orthorhombic NiAl3 intermetallic [Pnma], cementite-type structure, axes c < a < b, in shear on (110) along [001], other stresses relaxed / r²SCAN / ρv² of the slowest elastic wave under 12.2% shear strain: 14.8 GPa
Ti5Si3 [P63/mcm], Mn5Si3-type structure, in tension along [0001], other stresses relaxed / r²SCAN (remark: run without spin, though a magnetic state lies lower at the highest stress) / minimum eigenvalue of the acoustic tensor at 5% tensile strain: 75.9 GPa / minimum eigenvalue of the acoustic tensor at 7.5% tensile strain: 55.6 GPa
cubic Nb [Im-3m], in tension along [111], other stresses relaxed / r²SCAN / minimum eigenvalue of the acoustic tensor at 20% tensile strain: 26.5 GPa / minimum eigenvalue of the acoustic tensor at 27.5% tensile strain: 5.2 GPa
cubic hafnium carbide HfC [Fm-3m], in tension along [111], other stresses relaxed / r²SCAN / minimum eigenvalue of the acoustic tensor at 12.5% tensile strain: 87.4 GPa / minimum eigenvalue of the acoustic tensor at 15% tensile strain: 62.1 GPa
tetragonal CuAl2 intermetallic [I4/mcm], C16 structure, in shear on (110) along [001], other stresses relaxed / r²SCAN (remark: the structure may change to another form before the highest stress; past the first instability in r2SCAN) / ρv² of the slowest elastic wave under 31.5% shear strain: 8.5 GPa
cubic Ag [Fm-3m], in shear on (110) along [001], other stresses relaxed / r²SCAN / ρv² of the slowest elastic wave under 14% shear strain: 0.2 GPa
cubic niobium carbide NbC [Fm-3m], in tension along [100], other stresses relaxed / r²SCAN / minimum eigenvalue of the acoustic tensor at 5% tensile strain: 152.0 GPa
hexagonal palladium silicide Pd2Si [P-62m], Fe2P-type structure, in shear on (0001) along [-12-10], other stresses relaxed / r²SCAN / ρv² of the slowest elastic wave under 14% shear strain: 10.9 GPa
MoP [P-6m2], WC-type structure, in shear on (10-10) along [-12-10], other stresses relaxed / r²SCAN / ρv² of the slowest elastic wave under 21% shear strain: 9.2 GPa
cubic ruthenium silicide RuSi [Pm-3m], in tension along [210], other stresses relaxed / r²SCAN (remark: past the first instability in r2SCAN) / minimum eigenvalue of the acoustic tensor at 7.5% tensile strain: 52.4 GPa / minimum eigenvalue of the acoustic tensor at 10% tensile strain: 40.4 GPa / minimum eigenvalue of the acoustic tensor at 15% tensile strain: 22.2 GPa
hexagonal tungsten carbide WC [P-6m2], WC-type structure, in biaxial tension in (11-20), equal strains in the plane, free along its normal / r²SCAN / effective elastic constant of the slowest sound wave at a biaxial strain of 8%: 134.2 GPa / effective elastic constant of the slowest sound wave at a biaxial strain of 10%: 50.1 GPa
tetragonal Sn [I41/amd], white-tin-type structure, in shear on (010) along [100], other stresses relaxed / r²SCAN / ρv² of the slowest elastic wave under 14% shear strain: 6.0 GPa
hexagonal titanium boride TiB2 [P6/mmm], AlB2-type structure, in shear on (10-10) along [-12-10], other stresses relaxed / r²SCAN / ρv² of the slowest elastic wave under 28% shear strain: 29.8 GPa
cubic zinc sulfide ZnS [F-43m], in tension along [100], other stresses relaxed / r²SCAN / minimum eigenvalue of the acoustic tensor at 30% tensile strain: 1.2 GPa
cubic AsB [F-43m], under a constant hydrostatic pressure of 8 GPa, in tension along [100], other stresses relaxed, stress and strain counted from the hydrostatic state / r²SCAN / minimum eigenvalue of the acoustic tensor at 27.5% tensile strain: 7.8 GPa
orthorhombic nickel silicide NiSi [Pnma], MnP-type structure, axes b < a < c, in uniaxial strain normal to (010), lateral lattice held / r²SCAN / minimum eigenvalue of the acoustic tensor at 12% tensile strain: 40.4 GPa